Compound; Case; Method; Remark; Result
methylated amorphous SiO2 with 2.8 Si-CH3/nm² and 1.4 OH/nm² (model of SiOCH); "reaction BuSH → SBu* + H* (by S-H scission, opening one of the surface's Si-O bonds; BuSH = butanethiol), 1.45 nm² supercell"; ωB97M-V//r2SCAN+rVV10; "not checked against measurements; one patch of a glass that a learned potential made; the slab may have a lower form"; ΔEr for forming the adsorbed products from the non-interacting reactants -0.43 eV
loss of one I atom from adsorbed SiCl3I to the surface, forming SiCl3* and I*, on Si-terminated TiSi2 (C54) (111); -; RPBE//rev-vdW-DF2; not checked against measurements; ΔEr (each adsorbed species calculated separately) -0.66 eV
HCO(a) → CO(a) + H(a) on the Si-terminated (111) face of CoSi2; -; RPBE//rev-vdW-DF2; not checked against measurements; ΔEr (each adsorbed species calculated separately) -0.71 eV
clean GaN(11-20); "reaction Ga(CH3)3(g) → Ga(CH3)2* + CH3* (dissociative adsorption; Ga(CH3)2 goes to the N atom and CH3 to the Ga atom) at two bonded surface atoms (bare Ga and bare N), 1.14 nm² cell"; HSE06-D3(BJ)//r2SCAN+rVV10; not checked against measurements; reaction energy from separated reactants to product -2.22 eV
Si(111), with one H on each top Si atom; "etch step (*Si)SiCl3 + HCl(g) → *SiH + SiCl4(g) (HCl breaking the last Si-Si back bond; once the site has reacted with 2 HCl), 1.15 nm² cell"; HSE06-D3(BJ)//r2SCAN+rVV10; "not checked against measurements; other bonds change too; the product probably lies well above its usual form"; ΔE_rxn (separated reactants → separated products) -0.25 eV
a-TiO2 with an OH site density of 4.1 sites/nm²; "reaction MoCl5 → MoCl4* + Cl* at a full inhibitor layer of ethanol (bound by EtOH + OH* → C2H5O* + H2O; 4.1 per nm²), less one molecule per cell,, 1.46 nm² supercell"; rev-vdW-DF2//r2SCAN+rVV10; "not checked against measurements; one patch of a glass that a learned potential made"; ΔEr for forming the adsorbed products from the non-interacting reactants -1.77 eV
bare ZrN(100); etch step NF3(g) → 3 F (each on 1 Zr) + N (on 1 N and 2 Zr) (NF3 breaking its N-F bond), 1.36 nm² cell; RPBE//r2SCAN+rVV10; not checked against measurements; reaction energy relative to the separated reactants -11.26 eV
surface reaction MoO(OH)(ads) → Mo(OH)(ads) + O(ads) on the Mo/N-terminated (001) plane of β-Mo2N; -; RPBE//rev-vdW-DF2; this method puts whole depositions too far uphill; ΔEr (each adsorbed species calculated separately) 1.33 eV